{"compound": "Mg at the Σ11 (113)[1-10] STGB of Rh (fcc)", "system": "dopant on Rh site, 8.35 dopant atoms/nm²", "method": "r2SCAN + Landauer transport", "remark": "this method missed its lab check on pure metals' clean boundaries; may not be converged", "impurity-induced excess boundary resistance (resistance × area) [fΩ m²]": 0.518, "RA product [fΩ m²]": 0.713, "electron reflection coefficient R (mean) [%]": 62.7, "Landauer conductance per unit area [×10¹⁵ S/m²]": 0.8795}